[r2SCAN+rVV10] SrGeS3 in C2/m, (001) surface plane, top layer SrS3, then 2 Ge: surface energy = 0.38 J/m2
[HSE] BaYFe2O5 in P4/mmm, (112) surface plane, top layer Fe, then 2 O, from the bulk band edges: ionization energy = 3.29 eV
[r2SCAN+rVV10] Ba3Sb2O in Pbam, (110) surface plane, top layer Ba, then O: calculated gap at face = 0.00 eV
[DD-RSH-CAM] strontium metasilicate in Pm-3m, P at the Si position: transition level above valence band (+1/-1) = 4.53 eV, transition level below conduction band (+1/-1) = 1.61 eV